Calculated properties

Crystal & Space group & Case & Functional & Remark & Result & observed \\
\hline
LiYbAu2P2 & P-3m1 & - & PET-OMat-S (machine-learned potential) & without LO-TO splitting & highest-frequency Γ mode without LO–TO splitting 274 cm-1 & - \\
Ge6O & P-31m, No. 162 & - & PBEsol & - & lowest zone-center optical phonon frequency (negative if imaginary) -243.4 cm-1 & - \\
C5H11NO5 & Cc, No. 9 & external pressure of 2 GPa & rVV10 & - & calculated band gap 4.82 eV & - \\
monoclinic Ga2S3 & - & applied [001]–[010] shear of +2.25% & LDA & - & CBM effective mass 0.25 m_e & - \\
AlB2-type ZrB2 & P6/mmm & +1% uniaxial strain along [0001] & r2SCAN & - & average transverse strain -0.185 % & - \\
CrPd3 & I4/mmm, No. 139 & biaxial ε∥ = -0.8%, (001) plane & PBEsol+SOC & - & magnetization M 0.65 μB/atom & - \\
Fe3Al2Ga & P-3m1, No. 164 & - & r2SCAN & doubtful & lowest zone-center optical phonon frequency (negative if imaginary) 78.05 cm-1 & - \\
In2Al5As6P & R3m & - & MACE-MPA-0 (machine-learned potential) & without LO-TO splitting & highest-frequency Γ mode without LO–TO splitting 413 cm-1 & - \\
Ta3Nb2Rh & P4/mmm, No. 123 & biaxial ε∥ = -1.5%, (001) plane & PBEsol & - & DOS near EF (about ±0.2 eV) 0.824 states/eV per atom; strain energy 8.081 meV/atom; mean in-plane normal stress in the tension-positive convention -4.903 GPa & - \\
MgNi2O3 & Immm & - & PBEsol & not the ground state & magnetization M 0.60 μB/atom & - \\
KHgBr3 & Pm-3m & - & PBEsol & without LO-TO splitting & highest-frequency Γ mode without LO–TO splitting 158 cm-1 & - \\
Zr2PtIr3Si4 & P-4m2, No. 115 & - & PET-OMat-S (machine-learned potential) & - & lowest zone-center optical phonon frequency (negative if imaginary) 59.53 cm-1 & - \\
Y2FeCoGe4 & C2, No. 5 & - & PBEsol & - & DOS near EF (about ±0.4 eV) 0.732 states/eV per atom & - \\
ordered LaAs0.5Sb0.5 & Fd-3m, No. 227 & - & PBEsol & - & formation energy -1.38 eV per atom & - \\
Co3Zn2B2 & Cmmm, No. 65 & magnetic moments reversed on every other (001) plane & HSE06 & doubtful: the cell isn't fully relaxed & DOS near EF (about ±0.4 eV) 0.205 states/eV per atom; max. atomic spin moment ms 1.881 μ_B; relative energy (reference: run with ferromagnetic initial moments) 109.9 meV per Co atom & - \\
Zr3Mn2Cu & Cmmm, No. 65 & - & r2SCAN & - & ρ_calc 7.531 g/cm^3; nearest-neighbor distance averaged over all atoms 2.723 Å; lattice parameter a 4.571 Å; cell parameter along the b axis 13.35 Å; c 3.231 Å; ⟨d⟩ from the Mn site to its 8 NNs 2.759 Å & - \\
ZrNbSn2Se8 & Pm & - & r2SCAN+D3(BJ) & - & average first-shell bond length around the Se site 2.686 Å & - \\
ordered Cd0.5Hg0.5Se & P3m1, No. 156 & - & LDA & - & formation energy -0.34 eV per atom & - \\
FePd4Ni4 & C2/m, No. 12 & biaxial ε∥ = -1%, (100) plane & r2SCAN & - & average volume per atom 12.7 A^3/atom & - \\
CaMnAsH & P4/nmm, No. 129 & external pressure of 10 GPa & HSE06 & - & magnetization M 0.62 μB/atom & - \\
Mn3CuAl4 & Pmmm, No. 47 & biaxial ε∥ = -2.4%, (001) plane & r2SCAN & - & calculated band gap 0.00 eV & - \\
rocksalt SrO & Fm-3m, No. 225 & biaxial ε∥ = +2%, (110) plane & PBEsol & - & calculated band gap 3.14 eV & unstrained SrO (NaCl type, Fm-3m): band gap 6.0 eV (approximate) \\
MgBeSi2As4 & I-4, No. 82 & biaxial ε∥ = -1%, (001) plane & mBEEF & doubtful & CBM effective mass 0.37 m_e & - \\
Na5InF8 & I-4 & - & sX-LDA & - & strong optical absorption onset E_onset at 10 μm⁻¹ 7.703 eV; reflectivity R(λ = 589 nm) 2.582 %; n at 589 nm 1.383; optical constant k at λ = 589 nm 0.000; n at 193 nm 1.488; optical constant k at λ = 193 nm 0.000 & - \\